crystal  symmetry  case  theory  remark  result
amorphous In-Ga-Zn oxide (In:Ga:Zn = 3:1:2)  -  In atom (bonded to 5 O; to 6 O without the defect; 2.53 Å from the defect) at an O vacancy holding one H (charge +1; as H on metal; the missing O was bonded to 3 In and 1 Zn; nearest metals Zn at 2.0 Å, In at 2.2 Å, In at 2.5 Å, In at 2.5 Å and In at 3.6 Å)  LAK on r²SCAN geometries  such values missed their lab check, which had only other elements; a learned potential made the glass  ¹¹⁵In quadrupolar coupling constant C_Q -227 MHz
monoclinic HfO2  P21/c  interstitial Cu atom (Cu_i)  HSE06 hybrid DFT  a lower state may be missing; this method missed its lab check on levels  zero-phonon energy for electron capture at a centre of charge +2 3.24 eV; relaxation energy E_rel (electron capture, initial charge +2) 1.51 eV; average phonon energy for electron capture in charge state +2 62 meV; classical ΔE_b for nonradiative electron capture at charge +2 0.50 eV; PL band maximum ħω_max for radiative capture of a CBM electron in charge state +2 1.73 eV; full width at half maximum of the emission band at 300 K for electron capture at charge +2 0.79 eV
GaN  -  substitutional Si impurity at the N site (Si_N), net spin 1 μB at charge +2 and 2 μB at charge +1, in a metastable form at charge +2  r2SCAN meta-GGA  one charge is never the lowest (negative U); the same atoms are lower as another defect; the carrier changes its orbital on the way; from an extrapolated curve; such barriers missed their lab check, and real ones can be far lower  classical electron capture barrier at charge +2 from the configuration coordinate diagram 1.57 eV
Ta  Im-3m  in uniaxial strain normal to (110), lateral lattice held  RPBE  past the first instability in r2SCAN  true tensile stress at 27% strain 32.2 GPa; true tensile stress at 30% strain 32.6 GPa; true tensile stress at 33% strain 32.6 GPa; true tensile stress at 36% strain 32.3 GPa; true tensile stress at 39% strain 31.6 GPa
MoSi2  I4/mmm  substitutional Al impurity at the Si site (Al_Si)  r2SCAN meta-GGA  -  Bader charge on Al 1.96 e; magnetic moment on the Al atom 0.0 μB; Ω_rel 2.2 Å^3; shortest aluminum-silicon distance 2.58 Å; shortest aluminum-molybdenum distance 2.64 Å
hydrogen-terminated silicon (110) surface with one H atom on each topmost Si  -  reaction Si-H* + SiH3Cl → Si-SiH2Cl* + H2, 1.25 nm² cell, gas at 10 Pa  transition-state theory on r²SCAN+rVV10  this method missed its lab check on sticking probabilities; with estimated vibrations  log10(r_net / s⁻¹) per site at 150 °C, competing reactions neglected -22.1; log10(r_net / s⁻¹) per site at 250 °C, competing reactions neglected -17.7; log10(r_net / s⁻¹) per site at 350 °C, competing reactions neglected -14.6; log10(r_net / s⁻¹) per site at 450 °C, competing reactions neglected -12.4
BN  F-43m  H-C pair (H_i–C_B), in its lowest form at each charge  HSE06 hybrid DFT  not checked against measurements  formation energy change ΔE_form at the VBM for defect charge +1 and a -1.5% hydrostatic change in cell volume 160 meV; formation energy change ΔE_form at the VBM for defect charge +1 and a +1.5% hydrostatic change in cell volume -156 meV; change in defect formation energy at -2% biaxial strain in the (001) plane, most favorable orientation, charge state +1, Fermi level at the VBM 435 meV; change in defect formation energy at +2% biaxial strain in the (001) plane, most favorable orientation, charge state +1, Fermi level at the VBM -146 meV; formation energy at -1% strain under [110] uniaxial stress relative to the unstrained crystal, charge state +1, energetically most favourable orientation, Fermi level at the valence band maximum 35 meV; formation energy at +1% strain under [110] uniaxial stress relative to the unstrained crystal, charge state +1, energetically most favourable orientation, Fermi level at the valence band maximum -137 meV
reaction Ru(cymene)(tmm)(g) + 2 CH3OH(g) → Ru(s) + 7 C2H4(g) + 2 CO(g)  -  cymene: p-cymene, tmm: trimethylenemethane  ωB97M(2) with measured sublimation enthalpies  the same calculation in ωB97M-V missed its lab check  reaction enthalpy ΔH at T = 298 K 4.67 eV